formula; system; functional; remark; EB(Hf 4f7/2) (adsorbate-free surface E_vac = 0, calibrated to one experimental line) [eV]
hydroxylated m-HfO2(-111) with terminal and bridging OH coverages of 2.3 and 2.3 nm⁻²; "Hf atom (in C4H11HfN2; bonded to 2 N and C, and to 2 O of the surface) of the adsorbed product of the step O-Hf(NMe2)3* → O-Hf(NMe2)(NMeCH2)* + HNMe2 (earlier: Hf(NMe2)4 binds at O-H and loses NMe2 as HNMe2), coverage 0.76 per nm²"; HSE06 ΔSCF on r²SCAN+rVV10 geometries; "its lab check passed, but had no case like this; its calibration, in a metal, may not carry over; the product may have lower forms; less sure for a transition metal in a compound"; 20.41